| Crystal | Case | Method | Remark | Result |
|---|---|---|---|---|
| 4H-CSi | S_C-S_C pair, 4H polytype, charge state 0, at the C site with 4 Si neighbors at 1.89 Å and the C site with 4 Si neighbors at 1.88–1.90 Å | r2SCAN meta-GGA | - | Bader charge of Si (one atom 1.8 Å from the defect's centre) 1.91 e; Bader charge of Si (one atom 2.6 Å from the defect's centre, the lower in value of 2 sorts there) 1.99 e; Bader charge of Si (mean over 2 atoms 2.6 Å from the defect's centre, the higher in value of 2 sorts there) 2.72 e; Bader charge of C (mean over 2 atoms 2.7 Å from the defect's centre) -2.79 e; Bader charge of C (mean over 2 atoms 2.8 Å from the defect's centre) -2.80 e; Bader charge of Si (mean over 2 atoms 3.2 Å from the defect's centre) 2.71 e |
| (111) face of silicon in which each topmost atom carries one CH3 | surface Si atom (bonded to 3 Si, and to C of the adsorbate; 1.9 Å below the adsorbate-free surface's top heavy atom) beside reacted CF2 (turned into C2H3F2 (with CH3 from the slab, on Si)), surface coverage 0.87 nm⁻² | r2SCAN on r2SCAN+rVV10 geometries | other products may be lower | Bader charge of Si (ground state) 0.45 e; Bader charge of Si (with the core hole, counting its charge) -0.79 e |